| Compound | Space group | System | Theory | Remark | Result |
|---|---|---|---|---|---|
| PtSn4 | Ccce | - | LDA | - | electronic density of states near the Fermi level (within about 0.2 eV) 0.336 states/eV per atom |
| B2 CoAl | Pm-3m | (110) surface, 10.0 Å film | GGA-PBE | - | E_vac − E_F 4.9 eV |
| fcc Ni | - | (001) face, 5.3 Å thick film | GGA-PBEsol | doubtful | density of states at the Fermi level 1.749 states/eV per atom |
| ordered In0.5Ga0.25Al0.25N | No. 6 | - | GFN1-xTB (tight binding) | - | Hill-averaged shear modulus G_H 36.57 GPa; VRH Young's modulus 96.17 GPa; enthalpy of mixing ΔH_mix from the Pm end members Ga3AlN4 and In3AlN4 -60.10 meV/atom; Poisson's ratio (Hill) 0.315; Vickers hardness predicted by an empirical model 5.522 GPa; polycrystalline longitudinal elastic wave velocity v_l 5.007 km/s |